formula & space group & theory & largest thickness-shear coupling k² [%] & highest e$_{31}$,f under substrate clamping [C m⁻²] & (e$_{31}$,f²/ε)_max [GPa] \\
\hline
rhombohedral cesium trichlorogermanate & - & r²SCAN+rVV10 and r²SCAN & 3.7 & 0.14 & 0.22 \\
Ni4TiGeO8 & F-43m & r²SCAN+U and HSE06 & 0.0 & 0.03 & 0.01 \\
Zr$_{2}$Pt$_{2}$AlSb & I$\bar{4}$2d, no. 122 & r2SCAN meta-GGA & 0.4 & 0.23 & 0.3 \\
Ag$_{2}$CdSnSe$_{2}$S$_{2}$ & Fmm2, no. 42 & r²SCAN+rVV10 and r²SCAN & 4.2 & 0.35 & 1.2 \\